{"compound": "adsorbate-free Mo(110)", "system": "band of the C-H stretch of CH bonded to two C and two Mo (the higher in wavenumber of 2 such; one mode per cell) at the reacting site after the step aniline → NHPh* + H* (aniline dissociates at a bond to H), 1.1 nm² cell", "method": "rev-vdW-DF2", "remark": "the product may have lower forms", "average length of the stretching bonds [angstrom]": 1.096}
{"compound": "amorphous SiO2 with 4.1 OH per nm²", "system": "band of the Si-O stretch of OH bonded to Si (mixed with the bend of OH bonded to Si; the 3rd highest in wavenumber of 3 such; one mode per cell) at the reacting site after the step O-H* + O-Ru(C5H5)* → (O)2Ru* + CpH (earlier: RuCp2 binds at O-H and loses Cp as CpH), 1.5 nm² cell", "method": "rev-vdW-DF2", "remark": "one small patch, and a learned potential made the glass; the product may have lower forms", "average length of the stretching bonds [angstrom]": 1.629}
{"compound": "adsorbate-free Ru(0001)", "system": "band of the antisymmetric C-H stretch of CH3 bonded to three Ru (2 modes per cell) at the reacting site before the step Me* → CH2* + H* (earlier: Me is adsorbed alone), 1.0 nm² cell", "method": "r2SCAN+rVV10", "average length of the stretching bonds [angstrom]": 1.116, "bond-projected interatomic force constant in Cartesian coordinates [eV/Å²]": 24.8}
{"compound": "β-Si3N4(0001) with 6.0 NH2 and 6.0 NH per nm²", "system": "band of the symmetric N-H stretch of weakly hydrogen-bonded NH2 bonded to Si (2 modes per cell) at the reacting site after the step N-H* + SiPh(OMe)3 → N-SiPh(OMe)2* + MeOH, 1.5 nm² cell", "method": "rev-vdW-DF2", "remark": "the product may have lower forms", "average length of the stretching bonds [angstrom]": 1.023}
{"compound": "otherwise H-covered Si(001)-2×1", "system": "band of the Si-O stretch of OH bonded to Si (mixed with the bend of OH bonded to Si; motion of the slab's own bonds; the higher in wavenumber of 2 such; one mode per cell) at the reacting site after the step H2O(g) → OH* + H* (at the two atoms of one dimer (bare Si and bare Ge)), 2.4 nm² cell", "method": "r2SCAN+rVV10", "remark": "the product may have lower forms", "average length of the stretching bonds [angstrom]": 1.659, "bond-projected interatomic force constant in Cartesian coordinates [eV/Å²]": 24.4, "relative contribution of the named vibration to the band [%]": 53}
{"compound": "HfO2(-111) (monoclinic, hydroxylated, terminal OH 2.3/nm², bridging OH 2.3/nm²)", "system": "band of the Si-O stretch of O bonded to Hf and Si (one mode per cell) at the reacting site after the step O-H* + SiH3(NSi2H6) → O-SiH3* + disilazane, 1.3 nm² cell", "method": "r2SCAN+rVV10", "remark": "the product may have lower forms", "average length of the stretching bonds [angstrom]": 1.639, "bond-projected interatomic force constant in Cartesian coordinates [eV/Å²]": 24.2}
{"compound": "hydroxylated α-Al2O3(0001) surface with 15.3 bridging OH groups per nm²", "system": "band of the Al-O stretch of OH bonded to two Al (one mode per cell) at the reacting site after the step O-SiMe3* + AlMe3 → O-AlMe2* + SiMe4 (earlier: SiMe3(NMe2) binds at O-H and loses NMe2 as HNMe2), 1.4 nm² cell", "method": "r2SCAN+rVV10", "remark": "the product may have lower forms", "average length of the stretching bonds [angstrom]": 1.813, "bond-projected interatomic force constant in Cartesian coordinates [eV/Å²]": 11.0}
{"compound": "amorphous InGaZnO4 with 6.9 OH per nm²", "system": "band of the Si-Cl stretch of Cl bonded to Si (the lower in wavenumber of 2 such; one mode per cell) at the reacting site after the step O-Si(SiCl3)Cl2* + H2O → O-Si(SiCl3)Cl(OH)* + HCl (earlier: Si2Cl6 binds at O-H and loses Cl as HCl; SiCl3 = trichlorosilyl), 1.2 nm² cell", "method": "rev-vdW-DF2", "remark": "one small patch, and a learned potential made the glass; the product may have lower forms", "average length of the stretching bonds [angstrom]": 2.125}
{"compound": "bare Ir(111)", "system": "band of the antisymmetric N-C stretch of CH3 bonded to N (mixed with the rock of CH3 bonded to N; the lower in wavenumber of 2 such; one mode per cell) at the reacting site before the step SiMe3* → SiMe2* + Me* (earlier: SiMe3(NMe2) dissociates at its bond to NMe2), 1.0 nm² cell", "method": "DFT-PBEsol", "average length of the stretching bonds [angstrom]": 1.464}